First-principles data

Compound  Case  Method  Remark  eQV_zz/h of the ⁹³Nb nucleus [MHz]
monoclinic HfO2  (Nb(Hf) + Si(Hf)) complex, charge -1, spin 1, about C1 symmetry, nucleus: Nb with 7 O at 2.10 to 2.31 Å, part of the defect and with the most spin  r²SCAN on HSE06 geometries  not checked against measurements  -57.3